Crystal  Space group  Functional  Formation energy per atom [eV per atom]
TlBO3  R-3c  r²SCAN+rVV10  -1.75
PdSiSe3  C2/m  r²SCAN+rVV10  -0.46
Y7AlW8O32 (yttrium aluminum tungsten oxide)  P1  r²SCAN+U  -2.85
Ca2GeSiN4  I-4  PBEsol  -1.05
Al3VO6  P1  r²SCAN+U  -3.15
Ag16FeAl7B8O32  P1  r2SCAN  -1.74
Hg3Ga2S6 (mercury gallium sulfide)  P21  r2SCAN  -0.49
InGa2AlO6 (indium gallium aluminum oxide)  P21/m  r2SCAN  -2.30
Cs2Ge2SiO7  P1  r²SCAN+rVV10  -2.20
RbTi5O8 (rubidium titanium oxide)  Cm  r2SCAN  -2.98
Co9Ti3Si16B2O50  P-1  r²SCAN+U+rVV10  -2.58
HgBe2Te3 (mercury beryllium telluride)  Cmc21  r²SCAN+rVV10  -0.33
Li9La2Mg3As7 (lithium lanthanum magnesium arsenide)  P-6  r²SCAN+rVV10  -1.01
As6S5  P1  r²SCAN+rVV10  -0.12
K8Ba7Nb8TeS32  P1  r2SCAN  -1.57
Ta3GaC2 (tantalum gallium carbide)  P63/mmc  r2SCAN  -0.63